- Al(C2H5)2(dmap) adsorbed on Al-terminated θ-CuAl2(001), dmap: 1-dimethylamino-2-propoxide: rev-vdW-DF2 minimum Al-Al bond length between adsorbate and surface 2.80 Å, minimum adsorbate–surface O–Al distance 1.90 Å, minimum adsorbate–surface N–Al distance 2.23 Å, d_max(Al-C) within the adsorbate 2.01 Å, length of the longest C-C bond within the adsorbed species 1.54 Å, Al-O bond length of the adsorbed species 1.90 Å
- AlH(CH3)2 adsorbed on Al-terminated RuAl(100) precovered with 16.7 O per nm², 1.07 nm² cell: rev-vdW-DF2 (remark: the surface itself rearranges; an adsorbed state may be short-lived; it may split as it lands; the layer has a lower arrangement that the search missed) minimum Al-Al bond length between adsorbate and surface 2.76 Å, minimum adsorbate–surface C–Al distance 2.05 Å, d_max(Al-C) within the adsorbate 2.33 Å, Al-H bond length of the adsorbed species 1.59 Å
- AlH(CH3)F adsorbed on Al-terminated Al3Ta(110): rev-vdW-DF2 minimum Al-Al bond length between adsorbate and surface 2.65 Å, minimum adsorbate–surface Al–Ta distance 2.81 Å, minimum adsorbate–surface F–Al distance 1.87 Å, minimum adsorbate–surface H–Al distance 1.73 Å, Al-C bond length of the adsorbed species 1.96 Å, C-H bond length of the adsorbed species 1.10 Å
- Al(CH3CH(CH3)O)(N(CH3)2)2 adsorbed on Al-terminated Al3Ti(110): rev-vdW-DF2 minimum Al-Al bond length between adsorbate and surface 2.69 Å, minimum adsorbate–surface Al–Ti distance 2.78 Å, minimum adsorbate–surface O–Al distance 1.91 Å, minimum adsorbate–surface N–Al distance 2.10 Å, length of the longest C-C bond within the adsorbed species 1.53 Å, Al-O bond length of the adsorbed species 1.88 Å
- Al(C2H5)2I on Al/Sc-terminated Al3Sc(111): rev-vdW-DF2 (remark: an adsorbate has partly split; some starts fell apart, so it may be short-lived) minimum Al-Al bond length between adsorbate and surface 2.62 Å, minimum adsorbate–surface Al–Sc distance 2.95 Å, minimum adsorbate–surface C–Sc distance 2.82 Å, minimum adsorbate–surface H–Sc distance 2.26 Å, minimum adsorbate–surface I–Sc distance 3.01 Å, minimum adsorbate–surface I–Al distance 3.04 Å
- Al(CH3CH(CH3)O)(CH3)2 adsorbed on Al-terminated γ-TiAl(110): rev-vdW-DF2 minimum Al-Al bond length between adsorbate and surface 2.64 Å, minimum adsorbate–surface Al–Ti distance 2.83 Å, minimum adsorbate–surface C–Al distance 2.16 Å, minimum adsorbate–surface O–Al distance 1.89 Å, d_max(Al-C) within the adsorbate 2.28 Å, intra-adsorbate C–C bond length 1.52 Å
- Al(CH3) adsorbed on (110)-oriented, Al/Ni-terminated NiAl after predeposition of 12.8 Al atoms per nm², 0.94 nm² cell: rev-vdW-DF2 minimum Al-Al bond length between adsorbate and surface 2.81 Å, Al-C bond length of the adsorbed species 1.98 Å, C-H bond length of the adsorbed species 1.10 Å